Q: What does PBEsol give for gold at the silver position (Au_Ag) in AgSrO2 [P4/mmm] (site fraction 1/8)?
A: The N(E) within ~0.4 eV of EF is 0.138 states/eV per atom.

Q: What does r²SCAN+SOC give for Pd substituting for Ag in NiAgCu2In2 [P3m1] (1 in 6)?
A: The N(E) within ~0.4 eV of EF is 0.345 states/eV per atom.

Q: What does r2SCAN give for SrRa2Po3 [P-3m1]?
A: The mh* (harmonic average over directions) is 0.386 m_e, the Voigt–Reuss–Hill shear modulus is 15.84 GPa, the Young's modulus E in the Hill approximation is 39.81 GPa, the second-order elastic constant C11 is 46.57 GPa and the second-order elastic constant C12 is 14.54 GPa.

Task: estimate the rVV10 result for neutral antisite sulfur on the selenium sublattice (S_Se) (site 4 of 7) in ordered TiPtS0.5Se3.5 [P3m1] (36-atom cell, chemical potentials of the pure elements).
Answer: ΔEf -0.21 eV

Task: estimate the r²SCAN+rVV10 result for the (0001) surface of Au2Sn3 [P63/mmc] (13.1 Å film) (remark: doubtful: it includes the strain energy of another functional's geometry).
Answer: surface formation energy 0.74 J m-2

Q: What does r²SCAN+rVV10 give for a freestanding sheet of MnMg2I6?
A: The largest local spin magnetic moment μ_spin is 4.645 μB.

Q: What does PBEsol give for PdW2 [P4/nmm]?
A: The calculated band gap is 0.00 eV.

Q: What does HSE06 give for mercury at the cadmium position (Hg_Cd) (site 4 of 7) in Cd7Se2Te5 [R3m] (site fraction 1/21) (remark: doubtful: it includes the strain energy of another functional's geometry)?
A: The substitution energy is 0.83 eV.

Task: estimate the PBEsol result for a neutral nitrogen interstitial (N_i) in Y8NSe3S3 [R-3m] (30-atom cell, chemical potentials of the pure elements).
Answer: ΔEf -1.35 eV

Task: estimate the optB88-vdW result for cadmium at the gallium position (Cd_Ga) (4-fold site) in Ga3Pd4La2Si [C222] (site fraction 1/9).
Answer: N(E) within ~0.4 eV of EF 0.583 states/eV per atom

Task: estimate the r²SCAN+D3(BJ)-ATM result for a (001)-oriented surface of NbVO4 [I41/a] (7.6 Å thick film).
Answer: valence band maximum below the vacuum level 5.07 eV

Q: What does MGGAC give for InAl4Sb5 [I-4m2]?
A: The mh* (harmonic average over directions) is 0.267 m_e.

Q: What does HSE06 give for CuAl [P21/m] (remark: doubtful: it includes the strain energy of another functional's geometry)?
A: The heat of formation is -0.17 eV per atom.
When CuAl (C2/m) is measured, the formation enthalpy is -9.8 kcal/mol (298 K).

Task: estimate the r2SCAN result for I substituting for Te (site 1 of 3) in Hg6SSe2Te3 [P1] (1 in 9).
Answer: calculated HOMO-LUMO gap 0.000 eV

Task: estimate the r²SCAN+D3(BJ) result for BiYO2I2 [P4mm].
Answer: mh* (harmonic average over directions) 0.648 m_e

Task: estimate the PET-MAD-S 1.6 (machine-learned potential) result for VTe4 [P4/mcc].
Answer: V/N 29.1 Å³/atom

Q: What does r2SCAN give for Ni3Cu3Sb2 [Fmmm] (remark: doubtful: the cell and its end members may not have kept one structure)?
A: The enthalpy of mixing ΔH_mix from the Pm-3m end members Ni3Sb and Cu3Sb is 8.387 meV per atom.

Q: What does HSE06 give for the (11-20) surface of MgLaPd4In2 [R-3m] (11.3 Å film)?
A: The work function φ is 3.88 eV.

Task: estimate the PBEsol result for Bi substituting for Sb in MgCuSb [Pnma] (1 in 16).
Answer: substitution energy 0.52 eV

Task: estimate the SevenNet-0 (machine-learned potential) result for a neutral H interstitial in Ti2Te [I4/mmm] (27-atom cell, Ti-rich).
Answer: ΔEf -0.84 eV

Q: What does HISS give for Rh2YLaGe4 [C2/m]?
A: The N(E) within ~0.4 eV of EF is 0.285 states/eV per atom.

Task: estimate the PBEsol result for MgCd4O5 [I4/mmm].
Answer: lowest optical phonon frequency at Γ (imaginary shown as negative) 60.59 cm⁻¹

Task: estimate the HSE06+D3 result for a freestanding sheet of TeSe2 [R-3m] (layer number N = 1).
Answer: calculated band gap 0.88 eV

Task: estimate the HSE06 result for zinc at the aluminum position (Zn_Al) (site 1 of 4) in Al7PSb6 [I-4m2] (site fraction 1/14).
Answer: calculated largest energy gap near the Fermi level 1.040 eV and calculated HOMO-LUMO gap 0.000 eV

Q: What does PBEsol give for a (101)-oriented surface of RuCeAsO [P4/nmm] (3.6 Å thick film)?
A: The work function φ is 4.11 eV.

Q: What does PBEsol give for a (10-10)-oriented surface of Rh3Mn2Sb [P-3m1] (11.3 Å thick film)?
A: The N(E) within ~0.2 eV of EF is 0.470 states/eV per atom, the spin polarization near EF is 32.40 % and the largest local spin magnetic moment μ_spin is 4.034 μB.

Task: estimate the MACE-MPA-0 (machine-learned potential) result for a (001)-oriented surface of GaScO3 [C2/c] (7.9 Å thick film).
Answer: surface formation energy 1.23 J m-2

Q: What does vdW-DF2 give for Hf substituting for Ca in CaF2 [Fm-3m] (1 in 8)?
A: The total spin magnetic moment of the cell is 1.925 μB and the largest local spin magnetic moment μ_spin is 1.231 μB.

Q: What does r²SCAN+D3(BJ)-ATM give for bismuth at the silicon position (Bi_Si) (site 2 of 2) in CaSi3 [I4/mmm] (site fraction 1/48)?
A: The substitution energy is 0.86 eV.

Task: estimate the HSE06 result for the (100) surface of matlockite-type BaFCl [P4/nmm] (6.5 Å film).
Answer: calculated smallest direct gap 5.675 eV

Task: estimate the HSE06 result for ordered In0.25Al0.75P0.5Sb0.25As0.25 [Cm].
Answer: calculated band gap 1.60 eV

Task: estimate the HSE06 result for a (100)-oriented surface of CoLaSb2 [P4/nmm] (6.5 Å thick film) (remark: doubtful: it includes the strain energy of another functional's geometry).
Answer: surface formation energy 0.83 J m-2